First-principles data

Q: What does r²SCAN+rVV10 give for Cs3SbS4 (space group Pnma)?
A: The rms displacement at 298 K (S, a) is 0.161 Å, the rms displacement at 298 K (S, b) is 0.177 Å and the rms displacement at 298 K (S, c) is 0.166 Å.

Q: What does DFT-r2SCAN give for spinel MgGa2O4 (space group Fd-3m)?
A: The volume is 10.4 Å³/atom.

Task: estimate the HSE06 + spin-orbit coupling result for conduction-band electrons in Sr7W4O19 (space group C2/m).
Answer: Seebeck coefficient at 600 K (doping 1e+18 per cm³) -706 μV/K, Seebeck coefficient at 600 K (doping 1e+19 per cm³) -507 μV/K, Seebeck coefficient at 600 K (doping 1e+20 per cm³) -309 μV/K and Seebeck coefficient at 600 K (doping 1e+21 per cm³) -111 μV/K

Q: What does r²SCAN+U and HSE06 give for CoMnSc2O6 (space group P2_1/c)?
A: The highest polar longitudinal frequency is 757 cm-1.

Task: estimate the DFT-r2SCAN result for HgWO4 (space group C2/c) (at 300 kelvin).
Answer: lattice thermal conductivity 3.0 W/(m K), isotopically pure lattice thermal conductivity 3.0 W/(m K), lattice thermal conductivity in 100 nm grains 2.3 W/(m K), lattice thermal diffusivity 1.3 mm²/s, isochoric heat capacity 2.31 MJ/(m³ K) and heat capacity weighted anharmonic linewidth percent of frequency 2.1

Task: estimate the DFT-HSE06 result for conduction-band electrons in NdZnAsO (space group P4/nmm).
Answer: highest power factor over relaxation time (with a coefficient of at least 100 microvolt per K, 300 K) 6.6 ×10¹⁰ W/(m K² s), highest power factor over relaxation time (with a coefficient of at least 100 microvolt per K, 600 K) 34 ×10¹⁰ W/(m K² s) and highest power factor over relaxation time (with a coefficient of at least 100 microvolt per K, 900 K) 72 ×10¹⁰ W/(m K² s)

Q: What does DFT-r2SCAN give for the O 1s core level of Bi2Ru2O7 (space group Fd-3m) (reference: IrO2, in space group 136)?
A: The binding energy from the Fermi level is 529.30 eV, the binding energy shift is -0.70 eV, the initial state part of the shift is -0.78 eV and the screening part of the shift is 0.09 eV.

Task: estimate the DFT-r2SCAN result for AgZnPS4 (space group I-4) (at 300 K).
Answer: frequency below which heat is carried in 100 nm grains (50%) 37 cm-1 and frequency below which heat is carried in 100 nm grains (90%) 97 cm-1